DFT results

* intermetallic Ca₂Rh₂In₃ in C2/m, No. 12: DFT (r2SCAN) wavelength of the reflectance dip 480 nm, reflectivity at the bottom of the spectral dip 46 %
* ordered Zr₀.₅Ti₀.₅Sb in P2₁, No. 4: DFT (r2SCAN) wavelength of the reflectance dip 480 nm, reflectivity at the bottom of the spectral dip 44 %
* intermetallic PrNiGa₂ in Cmmm, No. 65: DFT (r2SCAN) wavelength of the reflectance dip 420 nm, reflectivity at the bottom of the spectral dip 36 %
* Mn₂Rh₆B (manganese rhodium boride) in Fm3̄m, No. 225: DFT (r2SCAN) wavelength of the reflectance dip 440 nm, reflectivity at the bottom of the spectral dip 58 %
* intermetallic BaLaIr in R3̄m, No. 166: r2SCAN+rVV10 wavelength of the reflectance dip 630 nm, reflectivity at the bottom of the spectral dip 34 %
* Ca5MgZn6 in Immm: DFT (r2SCAN) wavelength of the reflectance dip 610 nm, reflectivity at the bottom of the spectral dip 55 %
* intermetallic Cu₄AgAl₃ in Pmma, No. 51: DFT (r2SCAN) wavelength of the reflectance dip 670 nm, reflectivity at the bottom of the spectral dip 54 %
* B2 MgLi: DFT (r2SCAN) wavelength of the reflectance dip 720 nm, reflectivity at the bottom of the spectral dip 63 %